Simulation summary

Compound; Symmetry; Case; Theory; Remark; Result
cubic Y₂O₃; -; Si-N pair (Si_Y–N_O), charge +2, C1 symmetry, local vibrational mode: the 3rd highest of 5, mainly a stretch of O-Si; HSE06 at r²SCAN's lattice; its lab check passed, but had no case like this; harmonic wavenumber ν̃ 798 cm-1
bond-breaking step MoCl₅* → MoCl₄* + Cl* on chlorine-precovered molybdenum (321), 7.2 Cl nm⁻²; -; 1.11 nm² of surface per periodic cell; harmonic transition-state theory on rev-vdW-DF2; "this method missed its lab check on clean surfaces' barriers; the layer rearranges into a higher form than its reference, and a lower one may exist; an adsorbed state may be short-lived; it may split as it lands; the barrier may be too high, as the path starts above the reactants' lowest state; no saddle was found on the path"; lg(k_rev/s⁻¹) at 300 °C, site-normalised, unit coverages -6.6
HfO2; Pca21; La on Hf's site next to interstitial H, charge +1, spin 1/2, about C1 symmetry, nucleus: Hf with 7 O at 2.02 to 2.26 Å, 4.02 Å from the atom with the most spin; HSE06 hybrid DFT; "a lower, rearranged state exists; the electron may be partly the host's own; the isotropic part lacks core polarization"; "A_iso(¹⁷⁷Hf) 14.7 MHz; ¹⁷⁷Hf anisotropic hyperfine parameter b (A∥ = a + 2b) 4.84 MHz"
amorphous In-Ga-Zn oxide (In:Ga:Zn = 1:1:4); -; "O atom (bonded to 2 In and 2 Zn; 3.34 Å from the defect) at an O vacancy holding one H (charge +1; as H on metal; the missing O was bonded to 1 In and 3 Zn; nearest metals Zn at 1.8 Å, Zn at 1.8 Å, Zn at 2.0 Å, In at 2.4 Å and Ga at 3.6 Å)"; r2SCAN meta-GGA; "not checked against measurements; a learned potential made the glass; without the cell's charged background, about 0.2 eV higher per unit of positive charge; with the core hole its sign may differ"; "initial-state O 1s core-level binding energy shift relative to the O average in the defect-free film -0.08 eV; initial-state O 1s core-level binding energy shift relative to the same atom in the defect-free structure 0.06 eV"
HfZrO₄; Pc; N-for-O substitution (N_O), before capture: O site, 2 Hf + 2 Zr at d̄ = 2.19 Å, after capturing an electron: O site, 2 Hf + 2 Zr at d̄ = 2.19 Å, M = 0 μB (q = +5), 1 μB (q = +4), metastable at q = +4; HISS; "it has rearranged away from the named sites; one charge is never the lowest (negative U); an unsure charge correction; the carrier changes its orbital on the way; a lower structure may be missing; such barriers missed their lab check, and real ones can be far lower"; Marcus barrier height for electron trapping at the defect with charge +5 0.05 eV
HfNF_ad → HfN_ad + F_ad on the (100) facet of HfN terminated by both Hf and N; -; -; r²SCAN+rVV10//rev-vdW-DF2; this method puts whole depositions too far uphill; surface reaction energy ΔE, each adsorbate in its own cell 0.47 eV
hexagonal GaN; -; Li-B pair (Li_Ga–B_Ga), total spin moment of 1 μB in the -1 charge state and 0 μB in the -2 charge state; HISS + one-dimensional multiphonon theory with HSE06 coupling; "from an extrapolated curve; other routes probably dominate; such values missed their lab check badly, and real capture can be far faster"; σp(T = 300 K) for direct multiphonon capture of a hole at a defect of charge -2 4.1e-15 cm²
clean titanium (0001) surface; -; ordered monolayer of the carboxylic acid C11H5F17O2 (R-COOH → RCOO* + ½ H2, R = 1H,1H,2H,2H-perfluorodecyl), 1-molecule cell, 2.69 molecules/nm²; rev-vdW-DF2; "not checked against measurements; r2SCAN+rVV10's magnetism here may be an artefact; a carboxylate has bent over, and binds through its carbon too; without spin, though the layer may be magnetic"; "monolayer formation energy per molecule from the uncoated substrate and the vapor (negative values favorable) -5.65 eV; ΔE_rxn per unit area (vs uncoated surface + gas, negative if exothermic) -15.2 eV/nm²"
a-In–Ga–Zn–O with cation ratio In:Ga:Zn = 5:1:3; -; "O atom (of a hydroxyl; neighbours In at 2.10 Å (which has 5 O), In at 2.23 Å (6 O); H at 0.969 Å; 0.97 Å from the defect) at interstitial H (charge -1; as a hydroxyl; nearest metals In at 2.5 Å, In at 2.6 Å, In at 2.6 Å, Ga at 2.7 Å and Zn at 3.0 Å)"; HSE06 on r²SCAN geometries; "such values missed their lab check; a learned potential made the glass; it may ionize in a larger cell; metals trap two of the electrons, and in HSE06 such forms are almost never as stable as charge +1"; "¹⁷O NMR quadrupolar coupling parameter C_Q -6.17 MHz; EFG tensor asymmetry 0.13"
amorphous gallium-zinc oxide (2:1 Ga:Zn); -; "O atom (of a hydroxyl; neighbours Ga at 1.88 Å (which has 4 O), Zn at 2.02 Å (4 O); H at 0.980 Å; 0.98 Å from the defect) at interstitial H (charge +1; as a hydroxyl; nearest metals Ga at 2.4 Å, Zn at 2.4 Å, Ga at 2.6 Å, Ga at 3.1 Å and Ga at 3.3 Å), broadening of 1 eV, energy axis shifted so the ZnO peak matches experiment"; r²SCAN with a full core hole; "such values missed their lab check; a learned potential made the glass"; "X-ray absorption onset E_onset at the O K edge (0.25 Mb criterion) 533.86 eV; centre of gravity of the oxygen K-edge X-ray absorption spectrum over 528–548 eV 539.58 eV; position of the 1st of 3 absorption peaks at the O K edge 535.5 eV; hν at the 2nd of 3 O K-edge absorption maxima 537.7 eV; O K-edge XANES peak position (peak 3 of 3) 540.2 eV"
AbC AbC → AbC BcA sliding path of parallel bilayer GeI₂; -; stacking notation starts at the bottom, capitals mark anions; optB86b-vdW; not checked against measurements; a (fixed at the monolayer value) 4.215 angstrom
amorphous In-Ga-Zn oxide (In:Ga:Zn = 1:3:2); -; "O atom (bonded to 1 In, 1 Ga and 1 Zn; 3.59 Å from the defect) at interstitial H (charge +1; as a hydroxyl; nearest metals Zn at 2.3 Å, Ga at 2.3 Å, Zn at 2.8 Å, Ga at 2.9 Å and Ga at 3.0 Å)"; r2SCAN meta-GGA; "not checked against measurements; a learned potential made the glass; includes a lasting rearrangement of the glass; without the cell's charged background, about 0.2 eV higher per unit of positive charge; with the core hole its sign may differ"; "initial-state O 1s core-level binding energy shift relative to the O average in the defect-free film -0.14 eV; initial-state O 1s core-level binding energy shift relative to the same atom in the defect-free structure -0.06 eV"
transition state for diffusion of C into the ferromagnetic Co(0001) surface; -; between the most stable adsorbed and absorbed (≤ 2.15 Å deep) states of C, at 2.1 atoms/nm²; rev-vdW-DF2; -; "perpendicular height of carbon measured from the outermost atoms of the clean surface 0.17 angstrom; r(C–nearest Co) 1.71 angstrom; q_Bader(C) -0.63 e; change in the slab's total magnetization -2.8 Bohr magnetons"
C; Fd3̄m; tungsten replacing carbon at the Shockley partial of 90° character, Burgers vector 1/6⟨112⟩, line along ⟨110⟩, glide plane (111), core structure: glide set, with the double-period reconstruction, one defect per 10.1 Å of line; HSE06 on r²SCAN geometries; not checked against measurements; "ground-state charge of the core-segregated defect with EF at the middle of the band gap 0.00 e; equilibrium charge state q in the bulk for EF = E_VBM + Eg/2 0.00 e; core-site defect level (+1/0) above bulk Ev 0.92 eV; core-site defect level (0/-1) above bulk Ev 3.79 eV; core-site defect level (-1/-2) above bulk Ev 3.93 eV; +2/+1 charge-state transition energy in the bulk crystal, away from the dislocation, referenced to the bulk valence band edge 0.41 eV"
α-Al₂O₃(0001) hydroxylated to 15.3 bridge-bonded OH per nm²; -; ordered monolayer of the silanetriol C6H7F9O3Si (O-H* + R-Si(OH)3 → O-Si(OH)2R* + H2O, R = 1H,1H,2H,2H-perfluorohexyl), 1-molecule cell, 2.56 molecules/nm²; r²SCAN+rVV10 on rev-vdW-DF2 geometries; "not checked against measurements; the silanes aren't cross-linked"; monolayer formation energy per molecule from the uncoated substrate and the vapor (negative values favorable) -0.87 eV
MnCl₂(101̄4) slab; -; reaction Mn* + 2 Cl* + iPrOH(g) → Mn vacancy + MnCl(OiPr)(g) + HCl(g) at a top Mn atom (originally bonded to 5 Cl), simulation cell with a 1.58 nm² cross-section parallel to the surface; rev-vdW-DF2//r²SCAN+rVV10; r2SCAN+rVV10 missed its lab check on which materials etch; overall reaction energy per atom removed 2.99 eV
a Si dangling bond (backed by three C) with added SH near the interface of Al2O3 on 4H-SiC(0001); -; 0.9 Å into the 4H-SiC from interface 1, the Si face, (0001), of 4H-SiC against Al2O3; HISS; "one site in one model; a metastable level in HSE06; a lower structure may be missing; the passivant also bonds to other atoms; the passivant doesn't stay bonded at the defect; the defect moves or rebonds away from this site; a nearby site is lower; a lower state of another sort isn't counted; its depth differs with its charge; the same calculation in HSE06 missed its lab check"; E(+1/0) − EV in terms of the 4H-SiC valence band edge 0.80 eV
aqueous conversion of [Y(C6H4O7)(H2O)5]⁻ (dodecahedral, singlet, ligand bound by 1 alcohol O and 2 carboxyl O) to [Y(C6H5O7)(OH)(H2O)3]⁻ (capped trigonal prismatic, singlet, ligand bound by 1 alcohol OH and 2 carboxyl O, protonated at coordinated alcohol O); -; "balanced by liquid water; ligand, in any protonation state: citrate"; LC-ωPBE-D3(BJ)/SMD//B3LYP-D4 with no outer waters; not checked against measurements; ΔG⦵ at 25 °C -10.7 kJ/mol
GeO₂ glass; -; reaction Ge-O + HBr → Ge-Br + H-O of one molecule with one Ge-O bond, at one 1.74 Å Ge–O bond picked for a low product, with the attacked Ge bonded to 4 O, and the leaving O to 2 Ge at 136° to the bond, before the molecule arrives; r²SCAN+rVV10; a learned potential made the glass; "q_Bader(attacked Ge) 2.50 e; q_Bader(leaving O) -1.25 e"
rock-salt MgO; -; Cu-for-Mg substitution (Cu_Mg), charge 0, spin 1/2, about D4h symmetry, nucleus: Mg with 6 O at 2.09 to 2.17 Å, 4.2 Å from the atom with the most spin, mean of 2 alike; HSE06 hybrid DFT; -; "magnesium-25 quadrupole coupling constant eQV_zz/h 3.69 MHz; asymmetry parameter of the electric-field-gradient (EFG) tensor 0.00; N↑ − N↓ in the atom's Voronoi cell 0.004 electrons; s-orbital spin population in the atom's PAW sphere 0.001 electrons; site-projected net spin of p character (PAW sphere) 0.001 electrons"
aqueous conversion of [Ta(C6H5O3)(OH)4] (distorted octahedral, singlet, ligand bound by 1 carbonyl O and 1 phenolic O) to [Ta(C6H5O3)(OH)4(H2O)] (octahedral, singlet, ligand bound by 1 phenolic O); -; "balanced by liquid water; ligand, in any protonation state: maltolate"; r²SCAN-D4/SMD//B3LYP-D4 with no outer waters; not checked against measurements; ΔG⦵ at 25 °C 25.3 kJ/mol
Si2CN4; Aea2; Ga on C's site, with the pure elements as reservoirs; HSE06 hybrid DFT; not checked against measurements; "defect formation energy at mid-gap 2.75 eV; q minimizing the formation energy E_f(q) at EF = Eg/2 above the VBM -1 e; defect formation energy at the valence band maximum (q = 0) 4.01 eV; defect formation energy at the valence band maximum (q = -1) 5.64 eV; defect formation energy at the valence band maximum (q = -3) 14.99 eV"
gas-phase protolysis Pt(CH3O)(MeCp)(CH3)2 + CH3OH → Pt(CH3O)2(MeCp)(CH3) + CH4; -; -; ωB97X-D3(BJ); -; "activation entropy at 298 K and 1 bar relative to the separated reactants on the singlet surface -160.4 J/(mol K); ZPE contribution to ΔH‡ relative to the separated reactants on the singlet surface -9.8 kJ/mol"
a-In–Ga–Zn–O with cation ratio In:Ga:Zn = 3:2:1; -; "Ga atom (bonded to 4 O; 3.30 Å from the defect) at interstitial H (charge -1; as H on metal; nearest metals Ga at 1.7 Å, In at 2.1 Å, In at 2.1 Å, In at 2.9 Å and Ga at 3.2 Å)"; r2SCAN meta-GGA; "not checked against measurements; a learned potential made the glass; usually not the lowest form at this charge; without the cell's charged background, about 0.2 eV higher per unit of positive charge; with the core hole its sign may differ"; "initial-state Ga 1s core-level binding energy shift relative to the Ga average in the defect-free film 0.14 eV; initial-state Ga 1s core-level binding energy shift relative to the same atom in the defect-free structure -0.07 eV"